First-principles data

r2SCAN+rVV10 gives Ag substituting for Hg in MgHgO2 (R-3m) (1 in 13) a total spin moment m_s of the cell of 0.997 Bohr magnetons and a highest spin moment of any atom of 0.234 Bohr magnetons.

TM predicts that Sb substituting for S in Ba₃SSe₂ (No. 15) (site fraction 1/6) has a total spin moment m_s of the cell of 1 Bohr magnetons.

BLYP+U gives a neutral Li interstitial in Y6VO12 (R-3) (38-atom cell) (remark: doubtful: a missing or small moment may come from starting with too little spin, or none) a total spin moment m_s of the cell of 0.001 Bohr magnetons and a highest spin moment of any atom of 0.000 Bohr magnetons.

rev-vdW-DF2 gives Hf substituting for Y (site 2 of 2) in YHBrI (P-6m2) (1 in 8) a total spin moment m_s of the cell of 0.971 Bohr magnetons and a highest spin moment of any atom of 0.230 Bohr magnetons.